Formula & Symmetry & Theory & Remark & Result & measured \\
\hline
NbWRh2Ni4 & Cmmm & r2SCAN & - & mass per unit volume 11.69 g/cm³; mean nearest-neighbour distance 2.599 angstrom; average distance from W to its 12 nearest neighbors 2.610 angstrom; average distance from Nb to its 12 nearest neighbors 2.633 angstrom & - \\
Nb$_{2}$HfTe$_{6}$ & C2/m & r²SCAN+D3(BJ) & - & mass per unit volume 7.522 g/cm³; mean nearest-neighbour distance 2.795 angstrom; lattice constant a 14.91 angstrom; unit cell dimension b 3.759 angstrom; c 9.472 angstrom; lattice parameter β (conventional cell) 109.9 deg & - \\
normal spinel magnesium orthostannate & Fd$\bar{3}$m & HSE06 & - & mass per unit volume 4.891 g/cm³; mean nearest-neighbour distance 1.996 angstrom; lattice constant a 8.565 angstrom; average distance from Sn to its 4 nearest neighbors 1.963 angstrom & density 4.74 g/cm³, a = 8.58 Å (spinel) \\
MgCd$_{4}$S$_{3}$Se$_{2}$ & Cm & HSE06 & - & mass per unit volume 4.595 g/cm³; mean nearest-neighbour distance 2.533 angstrom; lattice constant a 13.94 angstrom; unit cell dimension b 4.209 angstrom; c 10.30 angstrom; lattice parameter β (conventional cell) 119.5 deg & - \\
Sn$_{2}$Zn$_{4}$Co$_{4}$SiGe & Imm2 & r2SCAN & - & mass per unit volume 7.520 g/cm³; mean nearest-neighbour distance 2.406 angstrom; lattice constant a 5.375 angstrom; unit cell dimension b 8.568 angstrom; c 8.011 angstrom; average distance from Si to its 10 nearest neighbors 2.648 angstrom & - \\
PbCdAg$_{12}$Mg$_{10}$ & C2/m & r2SCAN & - & mass per unit volume 6.942 g/cm³; mean nearest-neighbour distance 2.817 angstrom; average distance from Pb to its 14 nearest neighbors 3.153 angstrom; average distance from Cd to its 14 nearest neighbors 3.078 angstrom & - \\
Mn$_{2}$SiGe$_{3}$ & Amm2 & PBEsol & not the ground state & mass per unit volume 7.615 g/cm³; mean nearest-neighbour distance 2.494 angstrom; lattice constant a 4.487 angstrom; unit cell dimension b 4.489 angstrom; c 7.705 angstrom; average distance from Si to its 10 nearest neighbors 2.582 angstrom & - \\
Ni3PtO8 & P-3m1 & r²SCAN+rVV10 & - & mass per unit volume 6.828 g/cm³; mean nearest-neighbour distance 1.888 angstrom; lattice constant a 5.749 angstrom; c 4.241 angstrom; average distance from Ni to its 6 nearest neighbors 1.882 angstrom; average distance from Pt to its 6 nearest neighbors 1.993 angstrom & - \\
Ta8BP3 & P422 & r2SCAN & - & mass per unit volume 14.31 g/cm³; mean nearest-neighbour distance 2.519 angstrom; lattice constant a 5.937 angstrom; c 5.108 angstrom; average distance from B to its 10 nearest neighbors 2.518 angstrom; average distance from P to its 10 nearest neighbors 2.565 angstrom & - \\
CdMg$_{5}$Se$_{6}$ & C2/m & r2SCAN & - & mass per unit volume 4.690 g/cm³; mean nearest-neighbour distance 2.741 angstrom; lattice constant a 20.24 angstrom; unit cell dimension b 3.894 angstrom; c 6.746 angstrom; lattice parameter β (conventional cell) 109.5 deg & - \\
PtPd$_{3}$Fe$_{12}$ & Im$\bar{3}$m & PBEsol & - & mass per unit volume 9.954 g/cm³; mean nearest-neighbour distance 2.592 angstrom; lattice constant a 7.339 angstrom; average distance from Pt to its 12 nearest neighbors 2.598 angstrom; average distance from Pd to its 12 nearest neighbors 2.593 angstrom & - \\
GaNb$_{6}$Ge & Pm$\bar{3}$ & r2SCAN & - & mass per unit volume 8.497 g/cm³; mean nearest-neighbour distance 2.623 angstrom; lattice constant a 5.152 angstrom; average distance from Ge to its 12 nearest neighbors 2.872 angstrom; average distance from Ga to its 12 nearest neighbors 2.889 angstrom & - \\
Ni3PdTi4 & Cm & PBEsol & - & mass per unit volume 7.265 g/cm³; mean nearest-neighbour distance 2.533 angstrom; lattice constant a 5.391 angstrom; unit cell dimension b 8.593 angstrom; c 5.204 angstrom; lattice parameter β (conventional cell) 116.0 deg & - \\
GaInTeS$_{5}$ & P1 & r2SCAN & - & mass per unit volume 3.535 g/cm³; mean nearest-neighbour distance 2.307 angstrom; unit cell dimension b 6.691 angstrom; average distance from In to its 4 nearest neighbors 2.501 angstrom & - \\
In$_{3}$GdYb$_{2}$ & P$\bar{3}$m1 & PBEsol & - & mass per unit volume 9.016 g/cm³; mean nearest-neighbour distance 3.217 angstrom; lattice constant a 5.279 angstrom; c 6.471 angstrom; average distance from Yb to its 8 nearest neighbors 3.235 angstrom; average distance from Gd to its 8 nearest neighbors 3.232 angstrom & - \\
GaAl$_{5}$Pd$_{2}$Ni$_{8}$ & I4/mmm & r2SCAN & - & mass per unit volume 7.694 g/cm³; mean nearest-neighbour distance 2.475 angstrom; lattice constant a 5.420 angstrom; c 13.03 angstrom; average distance from Al to its 12 nearest neighbors 2.571 angstrom; average distance from Ga to its 12 nearest neighbors 2.527 angstrom & - \\
PtAl3InGa & I212121 & r2SCAN & - & mass per unit volume 6.725 g/cm³; mean nearest-neighbour distance 2.583 angstrom; lattice constant a 6.068 angstrom; unit cell dimension b 6.072 angstrom; c 12.35 angstrom; average distance from Al to its 10 nearest neighbors 2.884 angstrom & - \\
In$_{2}$AlFe$_{3}$Co$_{6}$ & Immm & r2SCAN & - & mass per unit volume 8.593 g/cm³; mean nearest-neighbour distance 2.473 angstrom; lattice constant a 4.124 angstrom; unit cell dimension b 5.875 angstrom; c 12.40 angstrom; average distance from Al to its 8 nearest neighbors 2.461 angstrom & - \\
InMgAg$_{2}$Sr$_{12}$ & Cmmm & r2SCAN & - & mass per unit volume 3.317 g/cm³; mean nearest-neighbour distance 3.610 angstrom; lattice constant a 8.164 angstrom; unit cell dimension b 21.06 angstrom; c 8.189 angstrom; average distance from In to its 8 nearest neighbors 3.439 angstrom & - \\
CdAlIn$_{6}$Mg$_{8}$ & I4/mmm & r2SCAN & - & mass per unit volume 4.834 g/cm³; mean nearest-neighbour distance 3.099 angstrom; lattice constant a 4.515 angstrom; c 34.48 angstrom; average distance from Cd to its 12 nearest neighbors 3.077 angstrom; average distance from Al to its 12 nearest neighbors 3.077 angstrom & - \\
Au$_{2}$Sc$_{2}$Ba$_{2}$Te$_{3}$Se$_{3}$ & Pm & HSE06 & - & mass per unit volume 6.605 g/cm³; mean nearest-neighbour distance 2.825 angstrom; lattice constant a 8.731 angstrom; unit cell dimension b 4.243 angstrom; c 9.776 angstrom; lattice parameter β (conventional cell) 106.9 deg & - \\
Mo$_{3}$KTe$_{3}$ & P6$_{3}$/m & r2SCAN & - & mass per unit volume 6.149 g/cm³; mean nearest-neighbour distance 2.865 angstrom; c 4.601 angstrom; average distance from K to its 12 nearest neighbors 3.839 angstrom & a = 9.6, c = 4.6 Å \\
CdPb$_{4}$SeS$_{2}$Te$_{2}$ & C2/m & HSE06 & - & mass per unit volume 7.721 g/cm³; mean nearest-neighbour distance 2.965 angstrom; lattice constant a 35.51 angstrom; unit cell dimension b 4.333 angstrom; c 7.508 angstrom; lattice parameter β (conventional cell) 94.14 deg & - \\
Al$_{6}$S$_{2}$OSe$_{6}$ & Imm2 & HSE06 & - & mass per unit volume 3.284 g/cm³; mean nearest-neighbour distance 2.178 angstrom; lattice constant a 11.22 angstrom; unit cell dimension b 11.46 angstrom; c 5.626 angstrom; average distance from S to its 2 nearest neighbors 2.181 angstrom & - \\
Sn3GeSe4 & Cmc21 & r²SCAN+rVV10 & - & mass per unit volume 5.851 g/cm³; mean nearest-neighbour distance 2.655 angstrom; lattice constant a 8.122 angstrom; unit cell dimension b 9.060 angstrom; c 11.49 angstrom; average distance from Sn to its 3 nearest neighbors 2.774 angstrom & - \\
ZrMgLi$_{2}$Se$_{4}$ & P2/m & PBEsol & - & mass per unit volume 4.622 g/cm³; mean nearest-neighbour distance 2.687 angstrom; lattice constant a 6.620 angstrom; unit cell dimension b 3.829 angstrom; c 6.678 angstrom; lattice parameter β (conventional cell) 109.1 deg & - \\
In$_{4}$Au$_{4}$Te$_{3}$Se$_{5}$ & P1 & HSE06 & - & mass per unit volume 6.593 g/cm³; mean nearest-neighbour distance 2.511 angstrom; lattice constant a 8.132 angstrom; unit cell dimension b 8.276 angstrom; c 8.542 angstrom; average distance from Te to its 3 nearest neighbors 2.748 angstrom & - \\
Ir$_{4}$P$_{5}$N$_{3}$ & P1 & HSE06 & - & mass per unit volume 10.49 g/cm³; mean nearest-neighbour distance 1.932 angstrom; lattice constant a 5.357 angstrom; unit cell dimension b 5.492 angstrom; c 5.517 angstrom; mean nearest-neighbour distance of N 1.696 angstrom & - \\
Sc$_{4}$TeS$_{3}$Se & P$\bar{1}$ & r2SCAN & - & mass per unit volume 4.115 g/cm³; mean nearest-neighbour distance 2.624 angstrom; lattice constant a 6.582 angstrom; unit cell dimension b 7.523 angstrom; c 8.626 angstrom; average distance from Te to its 4 nearest neighbors 2.863 angstrom & - \\
Zn$_{3}$BeS$_{4}$ & P$\bar{4}$3m & HSE06 & - & mass per unit volume 3.758 g/cm³; mean nearest-neighbour distance 2.217 angstrom; lattice constant a 5.281 angstrom; average distance from S to its 4 nearest neighbors 2.290 angstrom & - \\
antimony oxysulfide & C2/m & r2SCAN & - & mass per unit volume 4.706 g/cm³; mean nearest-neighbour distance 2.284 angstrom; lattice constant a 11.23 angstrom; unit cell dimension b 4.051 angstrom; c 10.24 angstrom; lattice parameter β (conventional cell) 101.4 deg & density 4.68 g/cm³ (kermesite) \\
CaSrNH & Imma & r2SCAN & - & mass per unit volume 3.297 g/cm³; mean nearest-neighbour distance 2.524 angstrom; lattice constant a 7.345 angstrom; unit cell dimension b 7.482 angstrom; c 10.46 angstrom; average distance from Sr to its 6 nearest neighbors 2.621 angstrom & - \\